Simulation summary

When P replacing Si (P_Si) in hafnon (hafnium silicate) (charge -2, spin 1/2, about C1 symmetry, nucleus: Si with 4 O at 1.66 to 1.75 Å and 1 P at 2.44 Å, 2.44 Å from the atom with the most spin) is calculated with PBEsol on HSE06 geometries (remark: this charge is never the stable one), the net spin on the atom (in its Voronoi cell) is 0.039 electrons.

We ran r2SCAN on Cl_O in amorphous In-Ga oxide (In:Ga = 1:2) (for E_F at the conduction band minimum and ½Cl2 and ½O2 reservoirs, at the oxygen site formerly bound to gallium at 1.94 and 1.97 Å and indium at 2.19 Å) (remark: a learned potential made the glass; not checked against measurements; one site in one model; includes a lasting rearrangement of the glass) and found that its formation energy (charge -1) is 3.09 eV.

We ran ωB97M-V//ωB97X-D3(BJ) on the gas-phase dissociative ionization e⁻ + Ni(CO)3(NMe3) → Ni(CO)2(NMe3) + CO⁺ + 2 e⁻ (remark: not checked against measurements) and found that its thermochemical threshold energy at 0 K is 15.20 eV.

We ran harmonic transition-state theory on rev-vdW-DF2 on the reaction Zn(acac)* → Zn* + acac* on Cu(111) (acac: acetylacetonate) (remark: this method missed its lab check on barriers) and found that its log10 of the forward rate constant in s⁻¹ (200 °C) is 4.1, its log10 of the forward rate constant in s⁻¹ (300 °C) is 5.7, its log10 of the forward rate constant in s⁻¹ (400 °C) is 6.8 and its log10 of the backward rate constant in s⁻¹ (300 °C, per site at unit coverages) is 12.1.

When the gas-phase ion-pair formation e⁻ + PhSH → C6H5S⁺ (SMILES [S]c1ccccc1) + H⁻ + e⁻ (parent molecule: benzenethiol) is calculated with B2GP-PLYP-D3(BJ)//ωB97X-D3(BJ) (remark: not checked against measurements; a ground state's spin is unsure), the thermochemical threshold energy at 0 K is 11.16 eV.

When a single Mo adatom on Ru(0001) with Ni in a quarter of its top layer is calculated with PBEsol (remark: the same calculation in r2SCAN+rVV10 missed its lab check on metal adatoms; the added element's arrangement is assumed), the adsorption energy from the free atom (negative if bound) is -6.128 eV.

When one impact of a neutral 35 eV Ar atom on Cl-terminated Si(100)-(2×1) (one Cl per dimer atom) (incident along the normal, on a line that passes 1.91 Å from Si 1.2 Å below the top and 0.14 Å from Si 2.5 Å below the top, slab at 0 K, depths below the host's highest atom, negative above it) is calculated with r²SCAN molecular dynamics (remark: one trajectory, not a mean), the kinetic energy of the slab (at 31.4 fs) is 0.26 eV, the kinetic energy of the slab (at 36.5 fs) is 0.33 eV, the kinetic energy of the slab (at 48.7 fs) is 9.11 eV, the kinetic energy of the slab (at 89.1 fs) is 17.03 eV, the kinetic energy of the slab (at 254.7 fs) is 5.05 eV and the kinetic energy of the slab (at 380.7 fs) is 3.43 eV.

When a complex of the H interstitial and N replacing P (H_i–N_P) in cubic gallium phosphide (global-minimum configuration found for each charge state) is calculated with r2SCAN (remark: not checked against measurements), the relaxation volume (charge 0) is -6.5 Å³, the slope of the formation energy with tensile biaxial strain in the (001) plane (charge 0) is 41 meV/%, the slope of the formation energy with tensile strain under uniaxial stress along [110] (charge 0, minimum over orientations) is -28 meV/% and the slope of the formation energy with tensile strain under uniaxial stress along [110] (charge 0, maximum over orientations) is 68 meV/%.